Simulation summary

The K-C pair (K_i–C_O) in quartz (SiO2) (P3_221, no. 154) (in its lowest form at each charge) was studied in HSE06 (remark: depends on the cell's size; not checked against measurements), where its relaxation volume ΔV_rel of the +1 charge state, Fermi energy at the valence band edge equals 41.0 Å³ and its charge-state +1 relaxation volume, Fermi level pinned to the conduction band edge equals 57.8 Å³.

Within HSE06, the Nb-Ca pair (Nb_Hf–Ca_Hf) in monoclinic HfO2 (P2_1/c, no. 14) (in its lowest form at each charge) (remark: not checked against measurements) is found to have a relaxation volume ΔV_rel of the -2 charge state, Fermi energy at the valence band edge of 6.7 Å³ and a charge-state -2 relaxation volume, Fermi level pinned to the conduction band edge of 6.5 Å³.

Within DD-r2SCAN, the Ti-Si pair (Ti_Al–Si_Al) in w-AlN (in its lowest form at each charge) (remark: not checked against measurements) is found to have a relaxation volume ΔV_rel of the -1 charge state, Fermi energy at the valence band edge of 5.7 Å³, a charge-state -1 relaxation volume, Fermi level pinned to the conduction band edge of -1.3 Å³, a formation energy shift per percent of tensile biaxial (001) strain, q = -1, at EF = EV of -287 meV/%, a minimum ∂E_form/∂ε over orientations, uniaxial tension along [100] with lateral relaxation, charge state -1, Fermi level at Ev of -117 meV/% and a maximum strain derivative of the defect formation energy over orientations, uniaxial tension along [100], charge state -1, Fermi level at the VBM of -84 meV/%.